Simulation summary

Pd<sub>12</sub>Au<sub>3</sub>Bi (P4/mmm, tetragonal), point defect Li<sub>Pd</sub> (site 3 of 5), 1 in 24 / r²SCAN / substitutional energy: -1.12 eV
Chevrel-phase Mo<sub>3</sub>S<sub>4</sub>, point defect Mn<sub>Mo</sub>, 1 in 12 / r²SCAN / substitutional energy: 0.58 eV
CaYNi2As2 (P-3m1), La substituting for Ca, 1 in 4 / r²SCAN / substitutional energy: -0.76 eV
MgGeAs2 (I-42d), Ta substituting for Ge, 1 in 8 / PBEsol / substitutional energy: 1.06 eV
Cd<sub>2</sub>SnO<sub>4</sub> (Pbam, orthorhombic), point defect As<sub>Cd</sub>, 1 in 8 / PBEsol / substitutional energy: 1.32 eV
KTl<sub>2</sub>Br<sub>3</sub> (C2/m, monoclinic), point defect Te<sub>Br</sub> (site 2 of 2), 1 in 15 / LDA (remark: doubtful: it includes the strain energy of another functional's geometry) / substitutional energy: 2.69 eV
In<sub>6</sub>GaN<sub>7</sub> (R-3, rhombohedral), point defect Y<sub>In</sub>, 1 in 12 / r²SCAN / substitutional energy: -4.20 eV
Mg2Cd3ZnS6 (P3m1), Cu substituting for Cd (site 1 of 3), 1 in 12 / r2SCAN+rVV10 / substitutional energy: 1.70 eV
ordered CdS<sub>0.6</sub>Se<sub>0.4</sub> (Immm, orthorhombic), point defect Cl<sub>S</sub> (site 1 of 2), 1 in 9 / PBEsol (remark: doubtful: it relaxed to a cell whose proportions differ from the given one's by over 8%) / substitutional energy: -0.79 eV
1T-HfTe2 (P-3m1), K substituting for Hf, 1 in 9 / r2SCAN+rVV10 / substitutional energy: 3.18 eV
Heusler Co<sub>2</sub>MnGa, point defect Cd<sub>Mn</sub>, 1 in 8 / PBEsol / substitutional energy: 1.77 eV
Ti<sub>5</sub>Se<sub>4</sub> (I4/m, tetragonal), point defect Ce<sub>Ti</sub> (12-fold site), 1 in 15 / PBEsol / substitutional energy: 1.46 eV